* rhombohedral GaMg2Ni3 (R-3m, #166): r2SCAN electron-phonon resistivity at 300 K 11.0 μΩ·cm